DFT results

At the DFT (PBEsol) level, TaW (space group P4/nmm) shows a D(E) averaged from about 0.2 eV below to about 0.2 eV above EF of 0.600 states/eV per atom, a ⟨vF⟩ of 7.263 10⁵ m/s, a ħω_p (directional average) of 7.638 eV, an intraband plasma energy for polarisation parallel to the basal plane of 7.782 eV, a bare c-axis plasma frequency ωp,c of 7.342 eV and an orientation-averaged ρλ product of 7.119 10⁻¹⁶ Ω m².

According to optB86b-vdW, face-centered cubic Zr has a D(E) averaged from about 0.2 eV below to about 0.2 eV above EF of 1.462 states/eV per atom, a ⟨vF⟩ of 4.977 10⁵ m/s, a ħω_p (directional average) of 6.786 eV and an orientation-averaged ρλ product of 5.736 10⁻¹⁶ Ω m².

At the r2SCAN meta-GGA level, W2NiB2 (space group No. 71) shows a D(E) averaged from about 0.2 eV below to about 0.2 eV above EF of 0.289 states/eV per atom, a ħω_p (directional average) of 3.514 eV and an orientation-averaged ρλ product of 17.24 10⁻¹⁶ Ω m².

According to DFT (PBE), anti-CdI2-type Ti2O (space group P-3m1) has a D(E) averaged from about 0.2 eV below to about 0.2 eV above EF of 0.365 states/eV per atom and a ⟨vF⟩ of 3.655 10⁵ m/s.

At the r2SCAN meta-GGA level, TaSi (space group No. 221) shows a D(E) averaged from about 0.2 eV below to about 0.2 eV above EF of 0.747 states/eV per atom, a ħω_p (directional average) of 6.782 eV and an orientation-averaged ρλ product of 6.749 10⁻¹⁶ Ω m².

At the PBE+D4 level, hcp Cd (space group No. 194) shows a D(E) averaged from about 0.2 eV below to about 0.2 eV above EF of 0.303 states/eV per atom.

At the vdW-DF-cx level, Au (P = 12 GPa) shows a D(E) averaged from about 0.2 eV below to about 0.2 eV above EF of 0.265 states/eV per atom and a ⟨vF⟩ of 14.14 10⁵ m/s.

At the RPBE level, Ni3Hf2S2 (space group No. 166) shows a D(E) averaged from about 0.2 eV below to about 0.2 eV above EF of 0.659 states/eV per atom.

At the DFT (PBEsol) level, TaWMoAl (space group F-43m) shows a D(E) averaged from about 0.2 eV below to about 0.2 eV above EF of 1.051 states/eV per atom, a ⟨vF⟩ of 3.618 10⁵ m/s, a Hill-averaged shear modulus GH of 39.87 GPa, a Hill Young's modulus EH of 113.0 GPa, a C11 of 234.2 GPa and a C12 of 220.9 GPa.

At the DFT (PBE) level, AlB2-type MgB2 (space group No. 191) shows a D(E) averaged from about 0.2 eV below to about 0.2 eV above EF of 0.233 states/eV per atom and a ⟨vF⟩ of 8.344 10⁵ m/s.

According to DFT (PBEsol), HfIr3 (space group No. 221) (-1.2% equibiaxial strain in (001)) has a D(E) averaged from about 0.2 eV below to about 0.2 eV above EF of 0.652 states/eV per atom, a ⟨vF⟩ of 5.262 10⁵ m/s, a ħω_p (directional average) of 6.119 eV, an intraband plasma energy for polarisation parallel to the basal plane of 6.096 eV, a bare c-axis plasma frequency ωp,c of 6.164 eV and an orientation-averaged ρλ product of 7.900 10⁻¹⁶ Ω m².

At the r2SCAN meta-GGA level, CaNi2P2 (space group No. 139) shows a D(E) averaged from about 0.2 eV below to about 0.2 eV above EF of 0.418 states/eV per atom, a ħω_p (directional average) of 4.704 eV, an intraband plasma energy for polarisation parallel to the basal plane of 4.380 eV, a bare c-axis plasma frequency ωp,c of 5.291 eV, an orientation-averaged ρλ product of 12.23 10⁻¹⁶ Ω m² and a bulk resistivity × MFP, basal plane of 13.64 10⁻¹⁶ Ω m².